Simulation summary

Compound & Symmetry & System & Method & Strain energy per atom [meV per atom] & Average of the two in-plane principal stresses (tension taken as positive) [GPa] \\
\hline
tantalum tungsten nitride (Ta2WN3) & P3 & biaxially strained by -3% in the (0001) plane & PET-OMAD-S (machine-learned potential) & 42.15 & -21.51 \\